Simulation summary

With HISS, we obtain for an O vacancy with added 2 H near the interface of amorphous HfO2 on monolayer WS2 (1.1 Å into the amorphous HfO2 from interface 1) (remark: one site in one model; a metastable level in HSE06; the same calculation in HSE06 missed its lab check) a trap energy above the valence band of 1L WS$_2$, +1/0 transition of 1.30 eV.